Calculated properties

r2SCAN run on CoFe, (100) film, about 8 Å thick finished: density of states within about 0.2 eV of the Fermi level = 0.512 states/eV per atom, largest spin moment on one atom = 3.207 μB
r2SCAN run on TiVC2 (space group R-3m) finished: density of states within about 0.2 eV of the Fermi level = 0.414 states/eV per atom, mean Fermi velocity = 4.184 10⁵ m/s
rev-vdW-DF2 run on CuSnO₂ (space group P4mm, no. 99) (remark: doubtful) finished: density of states within about 0.2 eV of the Fermi level = 0.407 states/eV per atom, mean Fermi velocity = 3.450 10⁵ m/s
PBE run on HfIrSi2 (space group Pmn21), (100) surface, 4.0 Å film finished: density of states within about 0.2 eV of the Fermi level = 0.620 states/eV per atom
revPBE run on Pd2GaSb (space group Pmn21) finished: density of states within about 0.2 eV of the Fermi level = 0.289 states/eV per atom
PBEsol run on V₂SeS(100) (space group Pmmn, no. 59), 9.6 Å film finished: density of states within about 0.2 eV of the Fermi level = 1.002 states/eV per atom
PBE run on PtTe2, (10-10) film, about 14 Å thick finished: density of states within about 0.2 eV of the Fermi level = 0.401 states/eV per atom
r2SCAN run on Zr₂TiNbN₄ (space group C2/m, no. 12) finished: density of states within about 0.2 eV of the Fermi level = 0.373 states/eV per atom